PBEsol gives Cr$_6$MnCoSn$_4$ (#107) (remark: doubtful) a density of 8.938 g/cm³, a mean distance to the nearest neighbour of 2.526 Å, a lattice constant a of 4.318 Å, a lattice constant c of 17.95 Å, a mean distance from Mn to its 4 nearest neighbours of 2.456 Å and a mean distance from Co to its 4 nearest neighbours of 2.574 Å. r²SCAN gives Pb$_2$Si$_3$ (#12) a density of 6.124 g/cm³, a mean distance to the nearest neighbour of 2.487 Å, a lattice constant a of 21.75 Å, a lattice constant b of 4.253 Å, a lattice constant c of 6.075 Å and a β of the conventional cell of 105.7 °. r²SCAN gives BaBi$_2$O$_4$ (#12) a density of 7.194 g/cm³, a mean distance to the nearest neighbour of 2.225 Å, a lattice constant a of 12.62 Å, a lattice constant b of 3.803 Å, a lattice constant c of 6.434 Å and a β of the conventional cell of 112.2 °. r2SCAN+rVV10 gives ZrSe2 (P63mc) a density of 5.302 g/cm³, a mean distance to the nearest neighbour of 2.692 Å, a lattice constant a of 3.790 Å, a lattice constant c of 12.55 Å and a mean distance from the Zr site to its 6 nearest neighbours of 2.692 Å. Experiment gives ZrSe2 (P-3m1) a density of 5.47 g/cm³. PBEsol predicts that Co$_4$Al$_3$Sn (#123) has a density of 7.458 g/cm³, a mean distance to the nearest neighbour of 2.485 Å, a lattice constant a of 2.846 Å, a lattice constant c of 11.97 Å and a mean distance from the Sn site to its 8 nearest neighbours of 2.655 Å. r²SCAN gives NbNi$_6$Al (#187) a density of 8.520 g/cm³, a mean distance to the nearest neighbour of 2.480 Å, a lattice constant a of 5.070 Å, a lattice constant c of 4.133 Å and a mean distance from the Al site to its 12 nearest neighbours of 2.543 Å. r²SCAN gives K$_3$NbS$_4$ (#217) a density of 2.408 g/cm³, a mean distance to the nearest neighbour of 2.620 Å, a lattice constant a of 7.757 Å and a mean distance from the K site to its 4 nearest neighbours of 3.167 Å. r²SCAN predicts that TiW$_3$CN$_3$ (#38) has a density of 13.46 g/cm³, a mean distance to the nearest neighbour of 2.166 Å, a lattice constant a of 2.804 Å, a lattice constant b of 5.757 Å, a lattice constant c of 9.989 Å and a mean distance from the Ti site to its 6 nearest neighbours of 2.181 Å. r²SCAN predicts that InGaY$_4$Sb$_6$ (#8) has a density of 5.017 g/cm³, a mean distance to the nearest neighbour of 2.874 Å, a lattice constant a of 15.54 Å, a lattice constant b of 4.882 Å, a lattice constant c of 11.08 Å and a β of the conventional cell of 90.25 °. PBEsol gives SnCd$_4$Se$_2$Te$_3$ (#160) a density of 7.170 g/cm³, a mean distance to the nearest neighbour of 2.915 Å, a lattice constant a of 4.170 Å, a lattice constant c of 51.17 Å and a mean distance from the Cd site to its 6 nearest neighbours of 2.926 Å. HSE06 gives rock-salt YN (Fm-3m) (-3% uniaxial strain along [001]) a density of 5.976 g/cm³, a mean distance to the nearest neighbour of 2.368 Å, a shortest distance from N to its first shell of neighbours of 2.368 Å, a longest distance from N to its first shell of neighbours of 2.457 Å and a mean transverse strain of 0.680 %. When unstrained YN (Fm-3m) is measured, the density is 5.89 g/cm³ (X-ray density). HSE06+D3 predicts that hafnium(IV) bromide (#13) has a density of 4.808 g/cm³, a mean distance to the nearest neighbour of 2.522 Å, a lattice constant a of 6.842 Å, a lattice constant b of 8.034 Å, a lattice constant c of 6.569 Å and a β of the conventional cell of 107.7 °. Experiment gives HfBr4 (cubic, Pa-3) a density of 4.9 g/cm³ (298 K). r²SCAN predicts that MgAgAs-type TiPtGe (biaxially strained by -1.5% in the (110) plane) has a density of 10.14 g/cm³, a mean distance to the nearest neighbour of 2.547 Å, a shortest distance from Pt to its first shell of neighbours of 2.546 Å, a longest distance from Pt to its first shell of neighbours of 2.575 Å and a strain normal to the (110) plane of 1.272 %. r²SCAN gives GaAlAs$_2$ (#10) a density of 4.367 g/cm³, a mean distance to the nearest neighbour of 2.465 Å, a lattice constant a of 6.954 Å, a lattice constant b of 4.021 Å, a lattice constant c of 7.093 Å and a β of the conventional cell of 109.0 °. r²SCAN gives Zr$_5$TiN$_6$ (#187) a density of 6.986 g/cm³, a mean distance to the nearest neighbour of 2.261 Å, a lattice constant a of 3.148 Å, a lattice constant c of 16.29 Å and a mean distance from the Ti site to its 6 nearest neighbours of 2.210 Å. HSE06 predicts that Mg$_2$ZnCdSn$_2$O$_8$ (#44) has a density of 5.805 g/cm³, a mean distance to the nearest neighbour of 2.048 Å, a lattice constant a of 6.133 Å, a lattice constant b of 6.300 Å, a lattice constant c of 8.763 Å and a mean distance from the Sn site to its 6 nearest neighbours of 2.074 Å. r²SCAN predicts that Sn$_3$C$_3$Si$_2$ (#156) has a density of 5.548 g/cm³, a mean distance to the nearest neighbour of 2.182 Å, a lattice constant a of 3.549 Å, a lattice constant c of 12.30 Å and a mean distance from the C site to its 4 nearest neighbours of 2.166 Å. PBEsol predicts that SnNb3C2Ge2 (Pmm2) has a density of 6.505 g/cm³, a mean distance to the nearest neighbour of 2.206 Å, a lattice constant a of 3.156 Å, a lattice constant b of 3.315 Å, a lattice constant c of 13.83 Å and a mean distance from the Nb site to its 2 nearest neighbours of 2.019 Å. r²SCAN gives LaYRhPd (#38) a density of 7.882 g/cm³, a mean distance to the nearest neighbour of 2.834 Å, a lattice constant a of 4.532 Å, a lattice constant b of 3.838 Å, a lattice constant c of 10.59 Å and a mean distance from the Pd site to its 9 nearest neighbours of 3.007 Å. r²SCAN predicts that VPt (#221) has a density of 13.54 g/cm³, a mean distance to the nearest neighbour of 2.696 Å, a lattice constant a of 3.113 Å and a mean distance from the Pt site to its 8 nearest neighbours of 2.696 Å. r²SCAN gives Zr$_3$CoNi$_2$Si$_3$ (#189) a density of 6.715 g/cm³, a mean distance to the nearest neighbour of 2.493 Å, a lattice constant a of 6.371 Å, a lattice constant c of 3.758 Å and a mean distance from the Si site to its 12 nearest neighbours of 2.735 Å. r²SCAN predicts that TiNi6Si4 (P-6m2) has a density of 6.596 g/cm³, a mean distance to the nearest neighbour of 2.280 Å, a lattice constant a of 6.527 Å, a lattice constant c of 3.496 Å and a mean distance from the Ti site to its 12 nearest neighbours of 2.810 Å. r²SCAN gives Mg$_4$AsPN$_6$ (#8) a density of 3.493 g/cm³, a mean distance to the nearest neighbour of 1.817 Å, a lattice constant a of 5.698 Å, a lattice constant b of 9.825 Å, a lattice constant c of 4.877 Å and a β of the conventional cell of 90.18 °. r²SCAN predicts that Sc$_3$WRu$_4$ (#123) has a density of 9.436 g/cm³, a mean distance to the nearest neighbour of 2.693 Å, a lattice constant a of 3.148 Å, a lattice constant c of 12.84 Å and a mean distance from the W site to its 8 nearest neighbours of 2.670 Å.